magnesium lanthanum bismuth oxide (Mg2LaBiO6) [R3, #146] / PBEsol / heat of formation: -2.34 eV per atom
BaLaAgSe3 [P21/m] / HSE06 / calculated direct band gap: 1.950 eV / 50th-percentile optical transition energy: 6.019 eV
Fe2CrCSn [P4/mmm, #123], +2% biaxial strain in the (001) plane / PBEsol+DMFT / largest lasting magnetic moment of any d shell in the paramagnetic regime: 1.082 μB / max. d-shell μ_inst: 2.140 μB / quasiparticle mass enhancement: 2.612
HfNi4Zn [F-43m] / PBEsol / heat of formation: -0.44 eV per atom
Fe5Pt3 intermetallic [I4/mmm, #139] / BLYP / net magnetization: 1.84 μ_B/atom
strontium calcium gallium phosphide (Sr2CaGa2P4) [P1, #1], +1% uniaxial strain along [100] / HSE06 / calculated direct band gap: 1.909 eV
cesium tantalum fluoride (CsTaF6) [R-3, #148] / PBEsol / C11: 1.73 GPa / C12: -1.86 GPa / C13: 0.58 GPa / C33: 4.51 GPa / C44: 2.38 GPa
copper iron tin sulfide (Cu6Fe2SnS8) [P-4m2, #115], +3% biaxial strain in the (001) plane, other dimensions held / PBEsol+DMFT (remark: not the ground state) / largest lasting magnetic moment of any d shell in the paramagnetic regime: 2.890 μB / max. d-shell μ_inst: 3.047 μB
Sc2Ti2BiSb [I4mm] / r2SCAN+rVV10 / DOS within ~0.2 eV of E_F: 1.092 states/eV per atom
LaPdInGa2 intermetallic [Imm2, #44], +1.5% biaxial strain in the (100) plane / r²SCAN / calculated bandgap energy: 0.00 eV
lanthanum tantalum niobium oxide (La2TaNbO8) [C2, #5] / PBEsol / bulk modulus B_0: 136 GPa
LaPt2Zn2 [I4/mmm] / N12 / heat of formation: -0.75 eV per atom